Calculated properties

r2SCAN+rVV10 run on Ca-Hf co-doped h-BN-like AlN (8.33% Ca, 8.33% Hf of cation sites), constrained to be planar, clamped to the wurtzite phase's (0001) plane at -2% biaxial strain, one quasi-random Al40Ca4Hf4N48 cell finished: effective coordination number of Al = 3.2, mean bond length of Al = 1.795 Å, effective coordination number of Ca = 4.2, mean bond length of Ca = 2.145 Å, effective coordination number of Hf = 4.1, mean bond length of Hf = 2.010 Å
r2SCAN+rVV10 run on NaCl-type AlN with 12.5% Li and 25% Hf substitution on the cation sublattice, stress-free, one quasi-random Al30Hf12Li6N48 cell finished: effective coordination number of Al = 5.4, mean bond length of Al = 2.045 Å, effective coordination number of Li = 5.5, mean bond length of Li = 2.179 Å, effective coordination number of Hf = 5.7, mean bond length of Hf = 2.141 Å